At the HSE06 on r2SCAN+rVV10 geometries level, antipolar orthorhombic (Pbca) HfO2 with Al on 6.25% of the cation sites and compensating vacancies on 1.56% of the O sites, with the dopants filling adjacent cation planes in turn, normal to the polar phase's c axis (variable-cell relaxation to zero stress, Hf<sub>30</sub>Al<sub>2</sub>O<sub>63</sub> supercell) (remark: not checked against measurements) shows an E<sub>HOMO</sub> − E<sub>HOMO</sub>(polar Pca2_1 phase), anion-aligned of -0.08 eV and a conduction band edge relative to that of the polar Pca21 phase, with levels aligned at the anions of 0.00 eV.
According to HSE06 on r2SCAN+rVV10 geometries, zirconium-doped tetragonal-phase HfO<sub>2</sub> (P42/nmc), doping level 25% of cation sites (no applied stress, one SQS realization with cell contents Hf<sub>24</sub>Zr<sub>8</sub>O<sub>64</sub>) (remark: not checked against measurements) has an E<sub>HOMO</sub> − E<sub>HOMO</sub>(polar Pca2_1 phase), anion-aligned of -0.19 eV and a conduction band edge relative to that of the polar Pca21 phase, with levels aligned at the anions of 0.11 eV.
At the HSE06 on r2SCAN+rVV10 geometries level, non-polar orthorhombic (Pbcn) HfO2 with Si on 6.25% of the cation sites, with the dopants filling adjacent cation planes in turn, normal to the polar phase's c axis (variable-cell relaxation to zero stress, Hf<sub>30</sub>Si<sub>2</sub>O<sub>64</sub> supercell) (remark: not checked against measurements) shows an E<sub>HOMO</sub> − E<sub>HOMO</sub>(polar Pca2_1 phase), anion-aligned of -0.10 eV and a conduction band edge relative to that of the polar Pca21 phase, with levels aligned at the anions of -0.11 eV.
At the HSE06 on r2SCAN+rVV10 geometries level, silicon-doped HfO<sub>2</sub> in the non-polar orthorhombic Pbcn structure, with Si on 6.25% of cation sites and uncompensated V_O on 1.56% of O sites (no applied stress, one SQS realization with cell contents Hf<sub>30</sub>Si<sub>2</sub>O<sub>63</sub>) (remark: not checked against measurements) shows an E<sub>HOMO</sub> − E<sub>HOMO</sub>(polar Pca2_1 phase), anion-aligned of -0.56 eV and a conduction band edge relative to that of the polar Pca21 phase, with levels aligned at the anions of -0.29 eV.
According to HSE06 on r2SCAN+rVV10 geometries, t-phase Hf<sub>0.5</sub>Zr<sub>0.5</sub>O<sub>2</sub> (space group P42/nmc) with 12.5 cation% In and 12.5 cation% Ta (no applied stress, one SQS realization with cell contents Hf<sub>12</sub>Zr<sub>12</sub>In<sub>4</sub>Ta<sub>4</sub>O<sub>64</sub>) (remark: not checked against measurements) has an E<sub>HOMO</sub> − E<sub>HOMO</sub>(polar Pca2_1 phase), anion-aligned of -0.10 eV and a conduction band edge relative to that of the polar Pca21 phase, with levels aligned at the anions of 0.02 eV.
According to HSE06 on r2SCAN+rVV10 geometries, non-polar orthorhombic (Pbcn) Hf0.75Zr0.25O2 with uncompensated vacancies on 3.12% of the O sites (no applied stress, one SQS realization with cell contents Hf<sub>24</sub>Zr<sub>8</sub>O<sub>62</sub>) (remark: not checked against measurements) has an E<sub>HOMO</sub> − E<sub>HOMO</sub>(polar Pca2_1 phase), anion-aligned of 0.28 eV and a conduction band edge relative to that of the polar Pca21 phase, with levels aligned at the anions of -0.14 eV.
According to HSE06 on r2SCAN+rVV10 geometries, antipolar orthorhombic (Pbca) HfO2 with Si on 12.5% of the cation sites, with the dopants filling adjacent cation planes in turn, normal to the polar phase's a axis (variable-cell relaxation to zero stress, Hf<sub>28</sub>Si<sub>4</sub>O<sub>64</sub> supercell) (remark: not checked against measurements) has an E<sub>HOMO</sub> − E<sub>HOMO</sub>(polar Pca2_1 phase), anion-aligned of 0.09 eV and a conduction band edge relative to that of the polar Pca21 phase, with levels aligned at the anions of -0.19 eV.
According to HSE06 on r2SCAN+rVV10 geometries, orthorhombic antipolar ZrO<sub>2</sub> (space group No. 61, Pbca) containing manganese on 3.12% of its cation sites and charge-balancing oxygen vacancies on 1.56% of its O sites (no applied stress, one SQS realization with cell contents Zr<sub>31</sub>MnO<sub>63</sub>) (remark: not checked against measurements) has an E<sub>HOMO</sub> − E<sub>HOMO</sub>(polar Pca2_1 phase), anion-aligned of -0.21 eV and a conduction band edge relative to that of the polar Pca21 phase, with levels aligned at the anions of -0.01 eV.